r2SCAN+rVV10 gives a surface Al atom (bonded to 4 O, and to O of the adsorbate; 1.5 Å below the adsorbate-free surface's top heavy atom) beside intact adsorbed acetylacetone (enol) on (0001) face of alpha-phase Al2O3, hydroxylated to 5.1 terminally bound and 5.1 bridge-bonded OH per nm² (θ = 0.73 nm⁻²) (remark: a bond of the surface opens) a shortest bond length Al-O of 1.76 Å, a longest bond length Al-O of 1.97 Å and a bond length Al-O (to the adsorbate) of 1.85 Å.